PBEsol ΔSCF on r²SCAN geometries gives C on As's site next to Si on Al's site in zinc-blende AlAs (space group F-43m) (charge 0, atom: Al with 1 C at 2.08 Å and 3 As at 2.51 to 2.54 Å, 2.1 Å from the defect) (remark: such values missed their lab check, which had only other elements; one k-point can split like atoms by about 0.3 eV) an Al 2p core-level shift relative to the perfect crystal of 0.18 eV.

ωB97M-V/SMD//B3LYP-D4 predicts that the first transition state in the aqueous cleavage of the Sn-O bond of Sn(OH)3-OSn(OH)3 (a cluster model of SnO2) by H3PO4 (1 further explicit water, etchant at 1 mol/L, a path on which the metal first binds the new group; at this point: Sn-O forms) has a bond order (Wiberg) of the Sn–O linkage to the departing fragment of 0.73, a central Sn atomic charge (IAO) of 2.00 e, a q_IAO(leaving O) of -1.02 e and a WBI(Sn–O, forming) of 0.07.

r²SCAN+rVV10 gives an orthorhombic (Pca2_1) Hf₀.₅Zr₀.₅O₂(001) ferroelectric capacitor with Mo(110) electrodes at zero bias (8-cation-plane ordered-alloy film, bcc Mo electrodes strained to the film's in-plane lattice, abrupt monodomain model, P referenced to cubic fluorite, top electrode's interfacial plane replaced by Ti, polarization directed away from the top interface) (remark: not checked against measurements) an out-of-plane E-field in the film (negative if depolarizing) of 3.2 MV/cm.

DFT-r2SCAN predicts that O_i near the interfaces of the Hf₀.₅Zr₀.₅O₂/SiO₂/Si(001) stack (interface 1 (upper (001) face of Si, against SiO₂), 0.6 Å deep in Si, 2 bonded Si neighbours when charged 0, 2 when charged -2) (remark: one site in one model; a metastable level in HSE06; its rebonding leaves an atom further out short of a bond; not converged with the cell's size; its depth differs with its charge; the same calculation in HSE06 missed its lab check) has an ε(-1/-2) − E_VBM, Si of 0.67 eV.

r²SCAN+rVV10 gives the band of the C-H stretch of CH3 bonded to N (the lower in wavenumber of 2 such; one mode per cell) at the reacting site after the step HfCp(NMe2)3 → Hf(C5H5)(NMe2)2* + NMe2* on clean p(2×2)-reconstructed Si(100) surface with asymmetric dimers (cell covering 1.2 square nanometres) (remark: not checked against measurements; the product may have lower forms) an IR intensity per cell with the field normal to the surface of 0.2 km/mol.

rev-vdW-DF2 predicts that Si₃H₈_ads + Cl_ads → SiH₃SiH₂SiH₂_ads + HCl_ads on the Si-terminated tetragonal MoSi₂(112) surface pre-covered by 8.1 chlorine atoms per square nanometre (1.24 nm² of surface per periodic cell) (remark: the layer has a lower arrangement that the search missed; the barrier may be too high, as the path starts above the reactants' lowest state; the surface itself rearranges; the layer rearranges into a higher form than its reference, and a lower one may exist; may include a further rebuilding of the surface) has a transition-state Si–H bond length for the bond being broken of 1.80 Å, a d_TS(H-Cl), forming bond of 1.69 Å, a magnitude of the imaginary frequency at the transition state in the rigid-slab approximation of 797 1/cm, a net QTAIM charge on the adsorbate in the transition state of -0.24 e and a ZPE correction to the forward barrier of -0.11 eV.

r²SCAN-D4//ωB97X-D3(BJ) gives the gas-phase dissociative electron attachment e⁻ + Ti(C5Me5)H3 → Ti(C5Me5)H2 + H⁻ (remark: not checked against measurements) a minimum energy thermochemically required for the reaction at 0 K of 1.88 eV.

r²SCAN on HSE06 geometries predicts that a Mg–Cu defect pair (Mg_Hf–Cuᵢ) in monoclinic hafnium(IV) oxide (charge +2, spin 1/2, about C1 symmetry, nucleus: O with 3 Hf at 2.03 to 2.19 Å, 2.72 Å from the atom with the most spin) (remark: in a test radical the isotropic part was over 25% off the all-electron value) has an a_iso(¹⁷O) of -11.5 MHz and an anisotropic ¹⁷O hyperfine coupling constant b (A∥ = a + 2b) of -10.9 MHz.

HSE06 on r²SCAN geometries gives an H atom (neighbours Ga at 1.59 Å (which has 3 O), In at 2.40 Å (5 O); nearest O at 2.50 and 2.75 Å) at an O vacancy holding one H (charge +1; as H on metal; the missing O was bonded to 2 In and 1 Ga; nearest metals Ga at 1.7 Å, In at 2.4 Å, In at 2.6 Å, In at 3.3 Å and In at 3.6 Å) in amorphous In-Ga-Zn-O (In:Ga:Zn = 4:1:1) (remark: such values missed their lab check, which had only other elements; a learned potential made the glass) a C_Q(²H) of 0.068 MHz and a quadrupolar asymmetry parameter η_Q of 0.16.

DFT (LDA) predicts that α-In₂Se₃-type monolayer In₂SSe₂ (Se-In-S-In-Se, bottom to top) (in a form with sixfold metals and the middle anion centred (AbCaB), on its own relaxed lattice) (remark: not checked against measurements) has a total-energy difference E − E(polar) of 85.78 meV per 5-atom cell.

harmonic transition-state theory on r²SCAN+rVV10//rev-vdW-DF2 predicts that the reaction Al(EtCp)(CH3)2* → Al(CH3)2* + (EtCp)* on Al/Ir-terminated IrAl(110) (remark: the same calculation in rev-vdW-DF2 missed its lab check on barriers; an adsorbate's ring lies on the surface, and has nearly left its metal) has a log10 of the forward rate constant in s⁻¹ at 200 °C of 5.3, a log10 of the forward rate constant in s⁻¹ at 300 °C of 6.8 and a log10 of the forward rate constant in s⁻¹ at 400 °C of 7.8.

ωB97M-V//ωB97X-D3(BJ) gives the protonolysis reaction SiF₄(g) + CH₃C(O)OH(g) → SiF₃OC(CH₃)(O)(g) + HF(g) an Eckart tunnelling correction κ for the highest-energy TS at 100 °C of 1, an Eckart tunnelling correction κ for the highest-energy TS at 200 °C of 1, an Eckart tunnelling correction κ for the highest-energy TS at 300 °C of 1 and an Eckart tunnelling correction κ for the highest-energy TS at 400 °C of 1.

binary-encounter-Bethe (BEB) theory on G0W0 levels//ωB97X-D3(BJ) predicts that gaseous ZrCl4(AsH3) (name: (arsine)tetrachlorozirconium) (remark: not checked against measurements) has an electron-impact ionisation rate coefficient for Maxwellian electrons at kT = 2 eV of 4.5e-16 m³/s, an electron-impact ionisation rate coefficient for Maxwellian electrons at kT = 3 eV of 4.5e-15 m³/s, an electron-impact ionisation rate coefficient for Maxwellian electrons at kT = 5 eV of 3.2e-14 m³/s and an electron-impact ionisation rate coefficient for Maxwellian electrons at kT = 10 eV of 1.7e-13 m³/s.

CCSD(T)//PBE0-D3(BJ) predicts that the gas-phase reaction SiF3(OAc) → SiF3 + OAc (remark: not checked against measurements; the program warned about an electronic state) has a bond dissociation enthalpy (BDE) at 298 K of 531.3 kJ mol⁻¹.

optB88-vdW//rev-vdW-DF2 gives the reaction Ir(cod)(Cp)* → Ir(cod)* + (Cp)* on Ir(100) (cod: 1,5-cyclooctadiene) (remark: the same calculation in rev-vdW-DF2 missed its lab check; DFT didn't follow the whole path) a transition-state energy relative to the adsorbed reactant of 0.22 eV and a TS energy vs. gas-phase reactant of -1.50 eV.

r²SCAN-D4/SMD//B3LYP-D4 predicts that the aqueous-phase Si-C oxidation of Si(OH)F₂-CH₂SiH₃ (cluster model of either SiC or SiCO) by HO₂⁻ (multistep oxidation in 1 M etchant with 3 extra explicit solvent waters) (remark: this method missed its lab check) has a Gibbs energy change ΔG for forming the prereaction complex from the separated reactants at 25 °C of -26.5 kJ mol⁻¹, a Gibbs free energy of the first transition state (Si-O bond formation) relative to the separated reactants at 25 °C of 9.0 kJ mol⁻¹, a Gibbs energy of the addition intermediate at 25 °C measured from the isolated reactants of -20.0 kJ mol⁻¹, a Gibbs energy of the second transition state relative to the separated reactants (C-O forms, Si-C breaks and O-O breaks, 25 °C) of 26.6 kJ/mol and a Gibbs free energy of the product complex relative to the separated reactants at 25 °C of -340.3 kJ mol⁻¹.

optB88-vdW//rev-vdW-DF2 gives the surface reaction SiHC(CH₃)(NCH₃)₂_ads → SiC(CH₃)(NCH₃)₂_ads + H_ads on NiSi(010) terminated by both Ni and Si atoms (axis convention b < a < c) (remark: the same calculation in rev-vdW-DF2 missed its lab check; the surface itself rearranges) a transition-state energy relative to the adsorbed reactant of 0.56 eV.

harmonic transition-state theory on optB88-vdW//rev-vdW-DF2 gives the fragmentation of adsorbed CH₃N(CH)CH₂ into CH₃NCH₂ and CH adspecies on Al-terminated NiAl(100) (remark: the same calculation in rev-vdW-DF2 missed its lab check on barriers) a log10 of the forward rate constant in s⁻¹ at 200 °C of 3.5, a log10 of the forward rate constant in s⁻¹ at 300 °C of 5.4, a log10 of the forward rate constant in s⁻¹ at 400 °C of 6.7 and a log₁₀(k_−1/s⁻¹), reverse step, per site with θ = 1 for each reacting adsorbate, T = 300 °C of -1.3.

DFT-PBEsol gives the band of the Si-O stretch of O bonded to Ga and Si (one mode per cell) at the reacting site before the step O-H* + O-SiH2(NEt2)* → (O)2SiH2* + HNEt2 (earlier: SiH2(NEt2)2 binds at O-H and loses NEt2 as HNEt2) on a-InGaZnO₄ terminated by OH at an areal density of 6.9 nm⁻² (cell covering 1.2 square nanometres) (remark: such values missed their lab check in r2SCAN+rVV10; one small patch, and a learned potential made the glass) a harmonic frequency of 947 1/cm.

binary-encounter-Bethe (BEB) theory on G0W0 levels//ωB97X-D3(BJ) gives gaseous Si(NMe2)(OEt) (name: (dimethylamido)(ethoxo)silicon) (remark: not checked against measurements) an electron-impact ionisation rate coefficient for Maxwellian electrons at kT = 2 eV of 6.4e-16 m³/s, an electron-impact ionisation rate coefficient for Maxwellian electrons at kT = 3 eV of 4.6e-15 m³/s, an electron-impact ionisation rate coefficient for Maxwellian electrons at kT = 5 eV of 2.7e-14 m³/s and an electron-impact ionisation rate coefficient for Maxwellian electrons at kT = 10 eV of 1.4e-13 m³/s.

DFT-PBEsol gives Mn solute substituting for Pt at the 60° dislocation with Burgers vector 1/2⟨110⟩ in cubic platinum (Pt) (space group Fm3̄m) (slip vector 1/2⟨110⟩ on (111), line sense along ⟨110⟩, one defect per 8.3 Å of dislocation length) a distance between Mn and its closest neighboring atom at the core of 2.67 Å, a net charge of Mn at the dislocation core from Löwdin population analysis of 0.56 e, a Hirshfeld μ(Mn), core site of 3.49 Bohr magnetons, a distance of the lowest-energy site from the dislocation core centre of 5.3 Å and a Voronoi excess volume of its most favourable core site before segregation of -1.1 %.

DFT-r2SCAN gives ZrO₂:Ge,Ti (3.12 and 3.12 cat%, respectively) in the monoclinic P21/c phase (unstressed, disorder represented by a single Zr₃₀GeTiO₆₄ quasirandom cell) (remark: not checked against measurements) an energy relative to the polar o-phase (Pca2_1) of -47.3 meV per formula unit.

r²SCAN ΔSCF on r²SCAN+rVV10 geometries predicts that a C atom (in C4H12NSi; bonded to 3 H and C; one of 2 alike) of the adsorbed product of the step O-H* + SiH2(NEt2)2 → O-SiH2(NEt2)* + HNEt2 on Ge(100)-(2×1), with one OH and one H on each dimer, and every OH on the same side of the row (coverage 0.78 per nm²) (remark: not checked against measurements; the product may have lower forms) has a C 1s binding energy shift vs. C bonded to 3 H and C in gas-phase BDEAS of -0.59 eV, an initial-state part of the C 1s shift (relative to C bonded to 3 H and C in gaseous SiH2(NEt2)2) of 0.43 eV and a final-state (screening) part of the C 1s shift (relative to C bonded to 3 H and C in gaseous SiH2(NEt2)2) of -1.02 eV.

transition-state theory with Eckart tunneling on PBE0-D3(BJ)//ωB97X-D3(BJ) gives the gas-phase oxidative addition NbCp(CO)3 + CH3OH → NbH(CH3O)Cp(CO)3 (remark: the same calculation in ωB97M-V missed its lab check on rates; may be far slower at low pressure) a log10 k at 100 °C (high-pressure limit, k in cm³ molecule⁻¹ s⁻¹) of -19.3, a log10 k at 200 °C (high-pressure limit, k in cm³ molecule⁻¹ s⁻¹) of -18.4, a log10 k at 300 °C (high-pressure limit, k in cm³ molecule⁻¹ s⁻¹) of -17.7 and a log10 k at 400 °C (high-pressure limit, k in cm³ molecule⁻¹ s⁻¹) of -17.2.